{"formula": "a-HfO2 with a surface OH coverage of 6.7 per nm²", "case": "reaction Hf(NMe2)4 → HfC8H24N4(H)* (in which the surface's O-H bond parts, with what it took from the surface in brackets; Hf(NMe2)4 = tetrakis(dimethylamido)hafnium) at a full inhibitor layer of pinacolborane (bound by HBpin + H* → BC6H12O2* + H2; 3.3 per nm²), surface cell area 1.19 nm², p = 10 Pa", "xc": "transition-state theory on optB88-vdW//r2SCAN+rVV10", "remark": "not checked against measurements; a higher saddle may lie on the way; one patch of a glass that a learned potential made; with estimated vibrations", "activation energy of the reaction from the adsorbed state, from the local Arrhenius slope at 250 °C [eV]": 3.28, "log k (base 10, k in s⁻¹) for the surface reaction from the adsorbed state at 250 °C": -21.7, "lg(k_rev/s⁻¹), T = 250 °C": 3.8, "log10 of the forward rate per site in s⁻¹ at 250 °C, ignoring the reverse reaction": -28.8}
{"formula": "NH2-terminated α-cristobalite SiO2(101) (4.9 NH2/nm²)", "case": "reaction N-H* + RuCp2 → N-Ru(C5H5)* + CpH (RuCp2 = bis(cyclopentadienyl)ruthenium), surface cell area 1.63 nm², p = 10 Pa", "xc": "transition-state theory on rev-vdW-DF2//r2SCAN+rVV10", "remark": "this method missed its lab check on sticking probabilities; a higher saddle may lie on the way; the slab has a lower form; the surface is metastable, as it has a lower form", "activation energy of the reaction from the adsorbed state, from the local Arrhenius slope at 250 °C [eV]": 2.28, "log k (base 10, k in s⁻¹) for the surface reaction from the adsorbed state at 250 °C": -9.7, "lg(k_rev/s⁻¹), T = 250 °C": 8.1, "lg of the reactive collision probability at the surface at 250 °C": -20.9}
{"formula": "bare TiN(100)", "case": "reaction Ru(chd)(CO)3 → Ru(chd)(CO)2* + CO* (Ru(chd)(CO)3 = tricarbonyl(1,3-cyclohexadiene)ruthenium) at a full inhibitor layer of 3-hexyne (bound by hexyne → C6H9* + ½ H2; 2.8 per nm²), 1.78 nm² cell, gas at 10 Pa", "xc": "transition-state theory on r2SCAN+rVV10", "remark": "not checked against measurements; from a constrained structure, not a true saddle; with estimated vibrations", "activation energy of the reaction from the adsorbed state, from the local Arrhenius slope at 250 °C [eV]": 1.27, "log10(A / s⁻¹) for the reaction from the adsorbed state at 250 °C": 13.1, "log k (base 10, k in s⁻¹) for the surface reaction from the adsorbed state at 250 °C": 0.9, "lg(k_rev/s⁻¹), T = 250 °C": 11.6, "log10 of the forward rate per site in s⁻¹ at 250 °C, ignoring the reverse reaction": -9.0}